When Ti2TaAlC2 (space group #194) is calculated with PBEsol, the density of states within about 0.4 eV of the Fermi level is 0.346 states/eV per atom. We ran revPBE+D3(BJ) on Ba3Al3SiGe2 (space group R32) and found that its density of states within about 0.4 eV of the Fermi level is 0.522 states/eV per atom. When In at the Cd position in Li2CdPb (space group #225) (1 of 8 replaced) is calculated with PBE (remark: doubtful), the density of states within about 0.4 eV of the Fermi level is 0.272 states/eV per atom. We ran PBEsol on neutral Cu at an interstitial site in TaWSi2C4 (space group #156) (32 atoms/cell) and found that its density of states within about 0.4 eV of the Fermi level is 0.329 states/eV per atom. We ran GFN1-xTB (tight binding) on the neutral Se vacancy (site 3 of 7) in ordered Ti0.25Zr0.75S0.25Se1.75 (space group #156) (36 atoms/cell) (remark: doubtful: it relaxed to a cell whose proportions differ from the given one's by over 8%) and found that its density of states within about 0.4 eV of the Fermi level is 0.796 states/eV per atom. We ran r2SCAN on Hg substituting for Sb in ScGeSbTe4 (space group R3m) (1 in 4) and found that its density of states within about 0.4 eV of the Fermi level is 0.131 states/eV per atom. We ran PBE on a neutral Se-on-Mo antisite defect in NbMoSe2S2 (space group #156) (24 atoms/cell) and found that its density of states within about 0.4 eV of the Fermi level is 0.522 states/eV per atom. When HfTi (space group C2/m) is calculated with WC, the density of states within about 0.4 eV of the Fermi level is 1.147 states/eV per atom. When a neutral C interstitial in ZrTa5C6 (space group P-3m1) (36-atom cell) is calculated with rev-vdW-DF2, the density of states within about 0.4 eV of the Fermi level is 0.302 states/eV per atom. When Pt at the Cu position in MgCu2 (space group #227) (1 of 16 replaced) is calculated with RPBE, the density of states within about 0.4 eV of the Fermi level is 0.369 states/eV per atom. We ran r2SCAN on MoRu2Ir2Al4 (space group P3m1) and found that its density of states within about 0.4 eV of the Fermi level is 0.691 states/eV per atom. When Bi at the Sn position in SnP (space group #164) (1 of 18 replaced) is calculated with PBE+D3(BJ), the density of states within about 0.4 eV of the Fermi level is 0.230 states/eV per atom. We ran AM05 on Ti5NbC3N3 (space group #8) and found that its density of states within about 0.4 eV of the Fermi level is 0.327 states/eV per atom. When As substituting for Si (site 1 of 3) in GeSi7 (space group R3) (under -1.5% of biaxial strain in the (0001) plane ({111} on the underlying cubic axes), 1 in 28) is calculated with PBE, the density of states within about 0.4 eV of the Fermi level is 0.186 states/eV per atom. When Ga at the Si position (site 2 of 4) in Zr2TiPdSi4 (space group #6) (Ga doping level: 6.25%) is calculated with PBEsol, the density of states within about 0.4 eV of the Fermi level is 0.570 states/eV per atom. We ran PBEsol on Zr2VC3 (space group Immm) and found that its density of states within about 0.4 eV of the Fermi level is 0.355 states/eV per atom, its highest zone-centre vibration of the computed cell is 676.9 cm⁻¹, its Drude plasma energy (mean over directions) is 4.275 eV, its resistivity times mean free path, ρλ (mean over directions) is 12.76 10⁻¹⁶ Ω m² and its energy of mixing from ZrC and VC in the Fm-3m structure is 142.4 meV/atom.